Relaxed structures from a DFT study of these cases:
- an O vacancy with added 2 H near the interface of amorphous Al2O3 on amorphous SiO2
- an O vacancy near the interface of amorphous Al2O3 on amorphous SiO2

They can include metastable forms and reference structures, such as a clean host or a free molecule. Learned potentials proposed many of the starting structures, and made any amorphous part.

A periodic cell (Al52H2O147Si35, charge +2), relaxed in r2SCAN:
236
Lattice="11 0 0 0 11 0 0 0 24.3453" pbc="T T T"
Al 5.314 0.977 0.134
Al 2.365 8.273 0.057
Al 2.47 2.885 0.174
O 2.837 6.282 0.207
Si 7.097 7.334 0.191
O 1.047 1.892 0.409
Si 8.902 5.098 0.414
O 4.17 8.621 0.351
O 4.035 2.13 0.581
Al 5.992 4.731 0.56
O 2.35 10.19 0.653
Al 0.877 0.15 0.763
Al 10.517 2.757 0.839
O 6.045 6.474 1.139
O 9.42 1.504 1.175
O 7.649 4.3 1.168
Al 9.851 7.695 1.221
O 8.06 8.226 1.229
Al 3.838 9.93 1.599
O 5.139 0.122 1.746
O 9.521 5.973 1.684
O 1.807 7.885 1.721
O 2.581 3.727 1.813
Al 2.337 6.189 1.947
O 5.418 4.089 2.094
Al 4.119 2.963 2.22
O 10.906 3.498 2.403
Al 8.475 1.239 2.541
O 0.627 10.817 2.534
O 10.468 8.528 2.601
Al 7.266 9.072 2.637
O 7.49 10.787 2.788
Al 5.384 6.677 2.859
O 5.732 8.383 2.921
Al 1.299 9.15 2.861
Al 7.111 4.069 2.991
Al 10.297 5.072 3.041
O 7.056 2.226 3.108
O 1.142 5.509 3.077
O 3.652 6.355 3.177
O 3.083 9.786 3.193
Al 5.872 0.847 3.256
Al 1.459 3.657 3.296
O 4.377 1.949 3.639
O 8.759 4.189 3.782
Al 0.297 0.827 3.917
O 6.413 5.607 3.895
O 9.579 1.352 3.965
O 1.587 1.98 4.013
O 8.29 8.63 4.129
O 9.986 6.323 4.255
Al 10.26 8.002 4.286
H 8.377 9.581 4.364
O 2.775 4.016 4.469
O 0.982 8.523 4.544
Al 3.853 10.221 4.705
O 5.539 10.802 4.686
Al 2.984 5.718 4.799
Al 3.158 2.294 5.026
Al 9.378 2.723 5.116
O 10.845 3.73 5.218
Al 9.156 5.304 5.434
O 0.196 10.876 5.467
O 2.974 0.466 5.617
Al 6.209 5.947 5.725
O 3.553 8.773 5.686
O 4.42 5.674 5.757
H 9.791 8.36 5.943
O 7.971 6.472 5.962
Al 7.818 8.23 5.998
Al 1.878 8.28 6.025
O 8.038 10.114 6.088
Al 6.458 0.061 6.224
O 8.438 3.82 6.168
O 1.987 6.555 6.202
O 6.072 7.732 6.249
Al 9.61 10.938 6.354
Al 1.572 0.093 6.615
O 9.641 1.646 6.587
O 6.678 1.693 6.551
O 3.621 2.911 6.7
O 10.311 5.653 6.797
Al 0.018 4.052 6.945
O 6.137 4.619 7.004
Al 4.689 8.505 7
Al 7.163 3.205 7.155
Al 4.382 4.567 7.239
O 5.626 9.988 7.271
O 1.612 9.46 7.41
O 1.626 4.238 7.575
O 1.298 1.48 7.65
Al 1.931 5.922 8.022
Al 9.895 6.734 8.067
O 9.985 10.723 8.065
Al 2.562 2.803 8.204
Al 10.579 1.499 8.316
O 3.705 5.988 8.265
O 10.229 3.281 8.388
O 8.745 8.147 8.362
O 3.958 8.851 8.594
O 0.523 6.92 8.682
O 8.664 5.715 8.875
O 7.396 3.294 8.956
O 4.309 3.708 8.974
Al 5.668 9.705 9.039
Al 2.36 9.354 9.124
Al 8.927 9.795 9.14
O 7.311 10.437 9.319
Al 8.991 4.037 9.398
Al 7.652 7.069 9.401
O 6.175 8.004 9.616
O 5.064 0.269 9.693
Al 5.883 3.702 9.842
O 2.007 2.723 9.894
O 1.956 5.392 9.924
O 2.393 10.873 9.996
O 10.875 1.156 10.123
Al 3.857 5.392 10.059
O 5.726 5.372 10.351
Al 6.693 0.741 10.511
Al 0.787 6.718 10.547
O 1.93 8.156 10.466
O 9.593 9.97 10.717
Al 1.6 1.29 10.831
O 8.333 1.32 10.861
O 9.796 4.212 10.92
Si 9.695 0.512 11.132
O 5.945 2.495 11.135
O 7.768 6.879 11.133
O 10.274 7.363 11.082
Al 4.05 10.932 11.092
Al 1.65 4.015 11.165
O 4.043 6.845 11.199
Al 5.884 7.045 11.283
O 3.377 4.161 11.678
Si 3.056 8.044 11.707
O 3.888 9.359 11.739
O 5.856 0.011 11.928
O 3.043 0.989 12.093
O 1.046 5.53 12.129
Si 9.065 7.191 12.119
O 0.984 2.576 12.171
O 7.604 4.059 12.284
Si 9.176 4.38 12.412
O 10.273 0.749 12.623
Si 6.441 3.038 12.647
O 6.037 7.828 12.837
O 9.297 5.86 13.006
O 2.241 7.633 13.031
O 8.61 8.357 13.129
Si 10.84 2.123 13.297
Si 3.703 4.028 13.286
O 9.819 3.34 13.436
O 5.312 3.944 13.369
Si 6.127 0.301 13.505
O 6.874 1.759 13.534
Si 1.679 6.177 13.518
Si 3.245 1.101 13.738
Si 7.125 8.48 13.832
O 3.138 2.69 14.017
O 2.941 5.266 14
O 6.936 10.085 14.131
O 4.673 0.507 14.169
O 2.148 0.203 14.482
O 0.57 6.358 14.642
O 0.212 1.785 14.813
O 7.099 7.763 15.27
Si 1.041 0.634 15.597
Si 10.939 6.498 16.131
O 0.17 10.387 16.08
O 9.752 5.426 16.394
O 10.339 7.984 16.362
O 1.775 1.275 16.855
Si 6.864 7.84 16.867
O 1.138 6.233 17.166
O 5.39 7.271 17.213
Si 10.664 9.329 17.203
O 7.055 9.413 17.33
O 8.144 1.169 17.614
O 7.789 6.718 17.575
O 1.663 3.711 17.677
Si 8.822 5.495 17.737
O 8.18 3.991 17.947
O 3.203 8.31 17.912
O 9.427 9.941 18.021
Si 7.952 10.572 18.087
Si 1.827 2.194 18.164
Si 1.848 5.225 18.197
O 3.407 5.664 18.197
Si 4.206 7.084 18.263
O 0.715 8.971 18.361
Si 7.993 2.503 18.598
O 3.264 1.983 18.882
O 9.754 6.019 18.96
Si 2.186 8.973 18.971
O 6.51 2.266 19.247
O 0.712 1.691 19.257
O 2.592 10.484 19.272
O 7.292 10.751 19.572
O 1.137 5.279 19.664
O 4.683 7.204 19.83
Si 3.309 0.753 19.939
O 9.035 2.411 19.864
O 4.816 0.368 20.227
Si 6.319 0.923 20.157
Si 10.682 5.72 20.25
O 2.299 8.08 20.328
Si 0.776 1.332 20.855
Si 3.626 7.476 21.032
O 9.788 4.664 21.076
O 2.368 1.177 21.222
Si 9.565 3.104 21.24
O 10.977 0.017 21.339
O 10.956 6.84 21.354
O 6.595 1.291 21.683
O 0.022 2.513 21.661
O 3.336 6.163 21.928
O 4.266 8.584 22.032
O 9.839 8.926 22.215
O 8.504 2.86 22.445
Si 10.968 7.823 22.614
Si 10.075 10.472 22.584
O 8.675 0.249 22.776
Si 7.685 1.517 22.83
O 1.472 8.313 22.952
O 2.449 4.02 23.265
Si 3.394 5.312 23.291
Si 5.012 9.099 23.328
O 5.068 10.672 23.409
O 6.442 8.327 23.493
O 4.92 4.84 23.608
O 7.987 6.147 23.864
O 10.786 10.45 24.028
O 10.464 7.242 24.055
O 6.834 1.732 24.201
O 10.017 4.128 24.229

A periodic cell (Al52H2O147Si35, charge +2), relaxed in r2SCAN:
236
Lattice="11 0 0 0 11 0 0 0 24.3453" pbc="T T T"
Al 2.508 8.25 0.056
Al 5.397 1.023 0.166
Al 2.58 2.975 0.173
O 3.003 6.3 0.162
Si 7.226 7.387 0.238
O 4.299 8.668 0.368
O 1.175 1.991 0.509
Al 6.16 4.776 0.533
Si 9.048 5.154 0.466
O 4.098 2.172 0.611
O 2.429 10.189 0.699
Al 1.001 0.22 0.777
Al 10.635 2.85 0.924
O 9.515 1.61 1.206
O 7.798 4.336 1.192
O 6.184 6.507 1.188
Al 9.979 7.745 1.192
O 8.202 8.29 1.234
Al 3.925 9.958 1.622
O 9.694 6.046 1.715
O 1.978 7.835 1.702
O 5.191 0.163 1.755
O 2.711 3.904 1.805
Al 2.523 6.148 1.926
O 5.55 4.082 2.022
Al 4.226 3.019 2.235
Al 8.534 1.281 2.539
O 0.04 3.671 2.463
O 10.698 8.517 2.525
O 0.752 10.853 2.529
Al 7.492 9.113 2.728
Al 1.443 9.148 2.801
O 7.517 10.855 2.752
Al 5.535 6.679 2.917
Al 7.185 4.071 3.002
O 6.002 8.33 3.095
O 7.136 2.256 3.184
Al 10.378 5.199 3.159
O 3.803 6.383 3.167
O 3.229 9.704 3.219
Al 5.94 0.823 3.288
Al 1.605 3.722 3.318
O 1.38 5.6 3.301
O 4.468 1.968 3.639
O 8.788 4.457 3.751
Al 0.37 0.868 3.89
O 9.674 1.425 3.91
O 1.678 2.031 3.972
O 6.317 5.437 3.988
O 8.669 8.723 3.972
Al 10.355 8.127 4.262
O 10.129 6.408 4.442
O 2.972 4.039 4.483
O 1.134 8.554 4.476
Al 2.891 5.798 4.686
O 5.574 10.687 4.666
H 8.321 9.142 4.805
Al 3.941 9.988 4.806
Al 3.214 2.212 4.977
Al 9.388 2.551 5.253
O 10.793 3.587 5.382
Al 8.951 5.42 5.382
O 0.286 10.947 5.42
O 3.057 0.358 5.604
Al 6.141 5.71 5.79
O 7.68 6.676 5.818
O 3.615 8.531 5.814
O 4.322 5.963 5.88
H 10.182 8.777 5.911
O 8.229 3.705 6.005
Al 1.846 8.281 6.018
O 8.053 9.834 6.093
Al 6.517 10.763 6.18
O 1.834 6.549 6.259
Al 9.714 10.538 6.312
Al 1.612 0.098 6.572
O 9.45 1.33 6.577
O 6.486 1.384 6.622
O 3.373 2.841 6.67
O 5.84 4.233 6.766
O 9.889 5.575 6.947
Al 7.322 8.129 6.872
Al 7.026 2.937 7.006
Al 10.776 4.056 7.043
Al 4.132 4.446 7.141
O 5.905 9.328 7.07
Al 4.323 7.491 7.261
O 1.565 9.469 7.375
O 1.408 4.235 7.63
O 6.046 6.903 7.582
O 1.183 1.404 7.66
Al 1.684 5.918 8.034
O 9.977 10.515 8.088
Al 10.419 1.323 8.246
Al 2.33 2.768 8.185
O 3.509 6.059 8.218
O 8.53 8.082 8.24
Al 9.547 6.603 8.332
O 9.974 3.108 8.352
O 3.845 8.76 8.514
O 0.261 6.826 8.715
O 7.202 3.112 8.796
Al 5.522 9.594 8.827
O 3.996 3.676 8.858
O 8.286 5.567 9.064
Al 2.272 9.326 9.05
Al 8.787 9.669 9.099
O 7.2 10.424 9.089
Al 8.764 3.851 9.448
Al 6.756 6.54 9.427
O 4.95 0.164 9.526
Al 5.647 3.548 9.547
O 5.971 8.18 9.823
O 1.822 2.685 9.887
O 5.576 5.257 9.903
O 1.835 5.411 9.915
O 2.326 10.799 9.995
O 10.787 1.026 10.101
Al 3.724 5.359 10.069
Al 6.61 0.675 10.286
O 1.8 8.105 10.416
Al 0.567 6.684 10.538
O 8.237 1.321 10.677
O 9.339 9.912 10.72
Al 1.498 1.227 10.809
O 9.927 4.152 10.803
O 5.741 2.444 10.922
O 9.934 7.23 10.897
Al 3.999 10.859 10.99
Si 9.552 0.458 11.07
Al 1.443 3.987 11.116
O 4.027 6.785 11.246
O 7.297 6.859 11.23
Al 5.655 7.78 11.523
O 3.237 4.163 11.558
Si 2.943 7.969 11.618
O 3.954 9.198 11.569
O 7.627 3.922 11.766
O 5.843 10.975 11.787
O 3.011 0.908 12.035
Si 8.738 7.114 11.995
O 0.902 5.551 12.119
O 0.901 2.5 12.181
Si 9.145 4.321 12.237
Si 6.365 3.09 12.33
O 10.078 0.723 12.581
O 9.082 5.783 12.866
O 5.326 4.117 13.041
O 2.147 7.649 12.972
Si 3.701 4.081 13.132
O 8.538 8.317 13.051
O 5.908 8.208 13.152
O 6.773 1.882 13.308
Si 10.705 2.065 13.258
O 9.678 3.296 13.338
Si 6.155 0.37 13.352
Si 1.602 6.185 13.485
Si 3.28 1.109 13.662
O 3.282 2.71 13.884
O 2.896 5.273 13.884
Si 7.218 8.701 13.939
O 4.699 0.452 14.047
O 7.154 10.342 14.057
O 2.164 0.302 14.471
O 0.536 6.383 14.642
O 0.106 1.754 14.77
O 7.312 8.036 15.387
Si 1.048 0.713 15.587
O 0.259 10.439 16.129
Si 10.963 6.576 16.155
O 9.766 5.524 16.437
O 10.388 8.069 16.397
O 1.778 1.435 16.797
Si 6.951 7.999 16.961
O 1.196 6.322 17.148
O 5.461 7.405 17.174
Si 10.729 9.4 17.258
O 7.089 9.553 17.481
O 8.226 1.288 17.693
O 1.755 3.826 17.659
O 7.842 6.849 17.665
Si 8.859 5.605 17.795
O 3.262 8.408 17.901
O 8.202 4.111 17.995
Si 1.885 2.305 18.137
O 9.496 10.04 18.063
Si 1.927 5.335 18.188
O 3.486 5.778 18.171
Si 4.286 7.196 18.239
Si 8.036 10.702 18.189
O 0.774 9.022 18.415
Si 8.048 2.628 18.663
O 3.326 2.054 18.833
O 9.823 6.096 19
Si 2.263 9.054 18.988
O 0.767 1.825 19.232
O 2.661 10.576 19.248
O 6.563 2.385 19.3
O 1.224 5.378 19.655
O 7.402 10.899 19.683
O 4.797 7.309 19.793
Si 3.374 0.846 19.917
O 9.096 2.564 19.921
O 4.881 0.48 20.242
Si 6.38 1.052 20.226
Si 10.78 5.82 20.273
O 2.429 8.174 20.344
Si 0.831 1.437 20.825
Si 3.762 7.551 21.025
O 0.008 0.118 21.25
O 2.422 1.273 21.187
O 9.914 4.781 21.151
Si 9.649 3.224 21.305
O 0.071 6.983 21.316
O 6.634 1.449 21.748
O 0.102 2.598 21.681
O 3.486 6.209 21.883
O 4.407 8.63 22.048
O 9.953 9.036 22.24
O 8.586 2.971 22.506
Si 0.083 7.923 22.611
Si 10.162 10.597 22.55
O 8.745 0.35 22.754
Si 7.761 1.621 22.876
O 1.594 8.38 22.965
O 2.63 4.053 23.219
Si 3.574 5.35 23.242
Si 5.147 9.147 23.352
O 5.199 10.722 23.418
O 6.564 8.356 23.52
O 5.105 4.904 23.561
O 8.111 6.188 23.914
O 10.569 7.291 24.018
O 10.935 10.652 23.951
O 6.919 1.799 24.258
O 10.174 4.199 24.267

A periodic cell (Al52H2O147Si35, charge +2), relaxed in r2SCAN:
236
Lattice="11 0 0 0 11 0 0 0 24.3453" pbc="T T T"
Al 2.486 8.315 0.056
Al 5.417 1.017 0.171
Al 2.582 2.961 0.171
O 2.974 6.326 0.181
Si 7.209 7.402 0.238
O 4.289 8.677 0.382
O 1.156 1.997 0.483
Al 6.154 4.786 0.543
Si 9.045 5.186 0.487
O 4.104 2.148 0.599
O 2.454 10.234 0.672
Al 1.003 0.233 0.767
Al 10.623 2.858 0.923
O 9.509 1.611 1.214
O 7.795 4.358 1.203
O 6.174 6.517 1.195
Al 9.938 7.805 1.231
O 8.158 8.335 1.222
Al 3.93 9.976 1.631
O 9.688 6.085 1.738
O 1.909 7.892 1.692
O 5.231 0.155 1.767
O 2.713 3.843 1.807
Al 2.483 6.221 1.926
O 5.546 4.074 2.024
Al 4.234 2.992 2.225
O 0.031 3.664 2.472
O 0.769 10.883 2.523
Al 8.542 1.269 2.554
O 10.625 8.61 2.58
Al 7.458 9.082 2.785
Al 1.411 9.178 2.832
O 7.572 10.816 2.842
Al 5.501 6.68 2.912
Al 7.18 4.074 3.005
O 5.936 8.338 3.104
O 7.135 2.245 3.174
Al 10.375 5.197 3.159
O 3.769 6.408 3.16
O 3.208 9.721 3.218
Al 5.949 0.815 3.314
Al 1.618 3.724 3.289
O 1.371 5.602 3.262
O 4.463 1.958 3.644
O 8.774 4.479 3.745
Al 0.367 0.875 3.896
O 9.677 1.433 3.921
O 8.54 8.301 3.931
O 1.656 2.05 4.001
O 6.296 5.451 3.985
Al 10.335 8.081 4.287
O 2.962 4.048 4.479
O 10.196 6.35 4.505
H 8.069 7.644 4.489
O 1.129 8.518 4.478
Al 2.885 5.803 4.686
O 5.563 10.672 4.667
Al 3.931 9.987 4.806
Al 3.204 2.214 4.977
Al 9.373 2.507 5.293
O 10.72 3.611 5.43
Al 9.012 5.329 5.415
O 0.271 10.922 5.408
O 3.042 0.354 5.601
Al 6.145 5.71 5.795
O 7.716 6.667 5.779
O 3.608 8.526 5.807
O 4.321 5.965 5.872
H 10.162 8.754 5.874
O 8.195 3.668 5.993
Al 1.846 8.266 6.019
O 8.05 9.792 6.114
Al 6.536 10.723 6.166
O 1.83 6.532 6.252
Al 9.685 10.491 6.298
Al 1.595 0.085 6.563
O 9.443 1.286 6.592
O 6.482 1.353 6.595
O 3.362 2.843 6.665
O 5.826 4.223 6.757
Al 7.36 8.151 6.853
Al 6.993 2.91 6.998
O 9.859 5.539 7.016
Al 10.754 4.026 7.106
Al 4.119 4.452 7.13
O 5.887 9.296 7.061
Al 4.346 7.502 7.246
O 1.561 9.456 7.371
O 6.073 6.877 7.54
O 1.395 4.224 7.646
O 1.173 1.393 7.654
Al 1.682 5.913 8.027
O 9.988 10.47 8.082
Al 10.413 1.279 8.249
Al 2.326 2.758 8.183
O 3.51 6.061 8.208
O 8.521 8.044 8.265
O 9.947 3.056 8.384
Al 9.543 6.572 8.405
O 3.844 8.755 8.51
O 0.27 6.83 8.716
O 7.173 3.081 8.784
O 3.981 3.673 8.849
Al 5.522 9.588 8.813
Al 2.273 9.322 9.044
O 8.276 5.52 9.11
Al 8.783 9.648 9.093
O 7.2 10.412 9.071
Al 6.759 6.525 9.416
O 4.956 0.166 9.508
Al 5.628 3.542 9.528
Al 8.737 3.789 9.5
O 5.968 8.163 9.799
O 1.819 2.676 9.885
O 5.569 5.251 9.89
O 1.835 5.41 9.913
O 2.34 10.794 9.989
O 10.805 0.986 10.103
Al 3.719 5.36 10.061
Al 6.62 0.681 10.25
O 1.801 8.11 10.423
Al 0.58 6.684 10.538
O 8.26 1.337 10.62
O 9.31 9.906 10.724
Al 1.51 1.216 10.808
O 9.983 4.139 10.804
O 5.744 2.443 10.905
O 9.924 7.207 10.869
Al 4.014 10.86 10.977
Si 9.552 0.45 11.059
Al 1.431 3.981 11.11
O 4.029 6.785 11.241
O 7.29 6.859 11.225
O 3.238 4.16 11.545
Al 5.656 7.785 11.507
Si 2.952 7.973 11.617
O 3.971 9.197 11.557
O 7.672 3.896 11.697
O 5.869 10.98 11.762
O 3.029 0.907 12.027
Si 8.733 7.106 11.982
O 0.915 5.561 12.123
O 0.906 2.482 12.183
Si 9.179 4.315 12.225
Si 6.39 3.096 12.294
O 10.05 0.726 12.576
O 9.079 5.774 12.852
O 5.358 4.134 12.999
O 2.163 7.659 12.977
O 8.549 8.303 13.048
Si 3.729 4.091 13.109
O 5.917 8.222 13.134
Si 6.183 0.378 13.326
O 6.802 1.892 13.277
Si 10.705 2.055 13.255
O 9.687 3.296 13.34
Si 1.625 6.189 13.487
Si 3.309 1.119 13.651
O 3.323 2.72 13.869
O 2.928 5.281 13.87
Si 7.226 8.706 13.927
O 4.73 0.46 14.025
O 7.181 10.349 14.031
O 2.196 0.323 14.475
O 0.564 6.375 14.65
O 0.109 1.737 14.763
O 7.298 8.049 15.38
Si 1.068 0.717 15.584
O 0.296 10.431 16.119
Si 10.981 6.579 16.16
O 9.784 5.527 16.445
O 10.402 8.072 16.388
O 1.776 1.454 16.797
Si 6.952 8.011 16.959
O 1.209 6.333 17.16
O 5.466 7.417 17.197
Si 10.74 9.406 17.247
O 7.094 9.566 17.474
O 7.852 6.861 17.65
O 8.227 1.304 17.683
O 1.765 3.838 17.678
Si 8.872 5.621 17.8
O 3.265 8.423 17.914
O 8.218 4.127 18.01
O 9.504 10.059 18.034
Si 1.892 2.313 18.144
Si 1.932 5.347 18.207
O 3.49 5.793 18.197
Si 8.043 10.716 18.178
Si 4.288 7.212 18.26
O 0.771 9.031 18.418
Si 8.055 2.638 18.664
O 3.336 2.05 18.829
O 9.829 6.134 19.003
Si 2.257 9.06 18.997
O 0.778 1.829 19.24
O 6.569 2.396 19.3
O 2.658 10.577 19.276
O 1.217 5.391 19.669
O 7.414 10.91 19.675
O 4.789 7.331 19.818
Si 3.383 0.852 19.924
O 9.101 2.552 19.922
O 4.892 0.484 20.24
Si 6.39 1.06 20.223
Si 10.771 5.833 20.283
O 2.404 8.164 20.344
Si 0.846 1.457 20.837
Si 3.738 7.561 21.04
O 9.884 4.786 21.129
O 2.439 1.298 21.195
O 0.03 0.141 21.28
Si 9.651 3.228 21.3
O 0.058 6.964 21.363
O 6.644 1.456 21.746
O 0.115 2.627 21.677
O 3.471 6.221 21.903
O 4.356 8.658 22.062
O 9.948 9.049 22.215
O 8.599 2.974 22.511
Si 0.063 7.939 22.63
Si 10.165 10.602 22.559
O 8.75 0.357 22.76
Si 7.769 1.627 22.876
O 1.577 8.4 22.963
O 2.617 4.067 23.239
Si 3.553 5.368 23.267
Si 5.131 9.146 23.356
O 5.22 10.718 23.425
O 6.532 8.328 23.491
O 5.084 4.923 23.584
O 8.109 6.208 23.926
O 10.92 10.627 23.973
O 10.543 7.359 24.058
O 6.929 1.807 24.259
O 10.168 4.227 24.289

A periodic cell (Al52H2O147Si35, charge +1, net moment 1 μB), relaxed in r2SCAN:
236
Lattice="11 0 0 0 11 0 0 0 24.3453" pbc="T T T"
Al 5.285 1.027 0.146
Al 2.362 8.313 0.056
Al 2.457 2.953 0.185
O 2.849 6.321 0.209
Si 7.068 7.398 0.199
O 4.162 8.672 0.342
O 1.035 1.956 0.406
Si 8.88 5.149 0.417
O 4.018 2.197 0.582
Al 5.984 4.797 0.587
O 2.334 10.23 0.632
Al 0.868 0.206 0.746
Al 10.499 2.817 0.84
O 9.396 1.565 1.149
Al 9.807 7.74 1.13
O 7.637 4.348 1.18
O 6.031 6.535 1.163
O 8.048 8.306 1.181
Al 3.821 9.973 1.599
O 5.089 0.191 1.744
O 9.505 6.036 1.674
O 1.842 7.924 1.721
O 2.578 3.812 1.809
Al 2.358 6.228 1.959
O 5.411 4.138 2.108
Al 4.105 3.022 2.233
O 10.895 3.577 2.389
O 10.477 8.589 2.449
Al 8.461 1.286 2.525
O 0.601 10.876 2.504
Al 7.343 9.133 2.705
O 7.445 10.866 2.743
Al 1.263 9.197 2.823
Al 5.404 6.775 2.894
O 5.752 8.478 2.898
Al 7.104 4.119 3.009
Al 10.297 5.158 3.04
O 7.055 2.286 3.127
O 1.145 5.568 3.082
Al 5.869 0.885 3.249
O 3.674 6.411 3.197
O 3.037 9.853 3.173
Al 1.44 3.711 3.303
O 4.381 2.013 3.646
O 8.766 4.276 3.777
Al 0.295 0.892 3.892
O 9.581 1.416 3.921
O 1.617 2.016 3.938
O 6.401 5.651 3.928
O 8.312 8.485 4.021
Al 10.104 8.098 4.107
O 10.007 6.388 4.281
O 2.768 4.069 4.463
O 0.856 8.588 4.476
Al 3.791 10.291 4.685
O 5.49 10.85 4.678
Al 2.992 5.768 4.802
Al 3.147 2.349 5.021
Al 9.358 2.759 5.098
O 10.893 3.64 5.222
Al 9.084 5.397 5.424
O 0.189 10.96 5.448
O 2.95 0.547 5.613
O 3.406 8.843 5.638
Al 7.647 8.336 5.665
O 4.385 5.692 5.825
Al 6.171 5.981 5.753
O 7.945 6.597 6.039
O 5.939 7.803 5.996
Al 1.694 8.334 5.996
H 9.912 8.499 5.989
O 8.388 3.872 6.119
O 7.96 10.128 6.054
Al 6.424 0.105 6.215
O 1.977 6.604 6.162
Al 9.548 10.939 6.271
Al 1.545 0.167 6.602
O 9.522 1.648 6.551
O 6.592 1.737 6.589
H 10.655 8.11 6.607
O 3.558 2.96 6.711
O 10.294 5.604 6.753
Al 10.986 4.013 6.939
Al 4.614 8.565 6.87
O 6.123 4.659 7.04
Al 7.16 3.235 7.165
O 5.578 9.999 7.229
Al 4.366 4.558 7.292
O 1.615 9.555 7.405
O 1.56 4.262 7.645
O 1.252 1.526 7.661
Al 1.901 5.957 7.899
Al 9.912 6.79 7.94
O 9.96 10.733 7.995
Al 2.526 2.835 8.248
Al 10.524 1.48 8.306
O 10.175 3.249 8.368
O 3.601 5.899 8.357
O 8.832 8.157 8.447
O 3.967 8.779 8.524
O 0.538 6.894 8.634
O 8.733 5.737 8.854
O 7.395 3.331 8.967
O 4.293 3.641 8.992
Al 2.402 9.398 9.049
Al 5.678 9.625 8.983
Al 8.929 9.806 9.084
O 7.299 10.41 9.257
Al 9 4.066 9.4
Al 7.762 7.098 9.427
O 6.224 7.951 9.607
O 5.044 0.126 9.723
O 1.968 2.733 9.939
Al 5.865 3.667 9.859
O 2.425 10.866 9.998
O 10.856 1.093 10.11
Al 3.773 5.342 10.166
O 1.858 5.427 10.214
O 5.663 5.307 10.426
Al 0.788 6.842 10.416
O 1.945 8.222 10.36
Al 6.67 0.655 10.501
O 9.588 9.898 10.67
O 8.312 1.232 10.842
Al 1.601 1.251 10.821
O 9.822 4.167 10.921
Si 9.679 0.432 11.116
O 5.938 2.412 11.116
O 7.811 6.818 11.149
Al 4.047 10.843 11.146
O 4.054 6.889 11.154
O 10.355 7.263 11.224
Al 1.584 3.94 11.307
Al 5.899 6.986 11.255
O 3.379 4.132 11.724
Si 2.988 8.001 11.668
O 3.724 9.348 11.942
O 5.851 10.918 11.94
O 3.107 1 12.089
O 0.958 2.362 12.191
O 7.616 3.989 12.216
Si 9.084 7.096 12.182
Si 9.197 4.294 12.413
O 10.198 0.609 12.635
Si 6.467 2.966 12.614
O 0.928 4.963 12.598
O 2.01 7.355 12.764
O 6.052 7.786 12.81
O 9.261 5.759 13.069
O 8.623 8.279 13.172
Si 10.786 1.98 13.295
Si 3.745 4.021 13.325
O 9.744 3.18 13.412
O 5.352 3.859 13.375
Si 6.136 0.253 13.505
O 6.918 1.69 13.498
Si 1.661 5.973 13.594
Si 3.266 1.11 13.729
Si 7.121 8.428 13.828
O 3.13 2.693 14.042
O 3.095 5.311 14.069
O 6.933 10.032 14.142
O 4.697 0.522 14.184
O 2.172 0.198 14.474
O 0.149 1.681 14.825
O 0.683 6.402 14.778
O 7.066 7.724 15.276
Si 1.065 0.599 15.595
O 0.246 10.333 16.119
Si 10.961 6.505 16.207
O 9.776 5.415 16.421
O 10.309 7.973 16.428
O 1.794 1.295 16.829
Si 6.859 7.826 16.871
O 5.386 7.264 17.236
Si 10.665 9.323 17.242
O 1.111 6.269 17.304
O 7.063 9.4 17.332
O 8.127 1.175 17.616
O 7.79 6.711 17.584
O 1.677 3.727 17.673
Si 8.82 5.485 17.741
O 8.155 3.99 17.93
O 3.182 8.297 17.909
O 9.428 9.976 18.028
Si 1.831 2.203 18.143
Si 7.942 10.576 18.088
Si 1.848 5.218 18.263
O 3.407 5.664 18.269
Si 4.201 7.089 18.285
O 0.688 8.965 18.423
Si 7.977 2.51 18.595
O 3.259 1.99 18.879
O 9.743 5.983 18.981
Si 2.179 8.97 18.975
O 0.703 1.698 19.221
O 6.494 2.272 19.242
O 2.605 10.485 19.237
O 7.273 10.758 19.57
O 1.123 5.205 19.724
O 4.697 7.252 19.841
Si 3.297 0.753 19.928
O 9.022 2.447 19.862
O 4.804 0.379 20.234
Si 6.306 0.934 20.159
Si 10.671 5.705 20.273
O 2.303 8.091 20.335
Si 0.753 1.346 20.82
Si 3.639 7.518 21.045
O 9.759 4.689 21.131
O 2.338 1.161 21.199
Si 9.556 3.12 21.25
O 10.913 0.051 21.286
O 10.965 6.874 21.313
O 0.03 2.544 21.627
O 6.589 1.321 21.677
O 3.364 6.205 21.936
O 4.247 8.656 22.023
O 9.843 8.946 22.2
O 8.517 2.843 22.458
Si 10.972 7.84 22.586
Si 10.053 10.497 22.56
O 8.631 0.229 22.772
Si 7.669 1.519 22.841
O 1.468 8.335 22.947
O 2.454 4.067 23.255
Si 3.407 5.354 23.3
Si 4.999 9.156 23.325
O 5.058 10.728 23.403
O 6.412 8.354 23.465
O 4.93 4.88 23.616
O 7.95 6.194 23.875
O 10.453 7.224 23.999
O 10.799 10.517 23.979
O 6.816 1.757 24.201
O 9.989 4.179 24.219
